IrPtSi2 (space group Pmc2_1), (010) surface plane, 12.0 Å thick layer; DFT-LDA (remark: doubtful); electronic density of states near the Fermi level (within about 0.2 eV): 0.199 states/eV per atom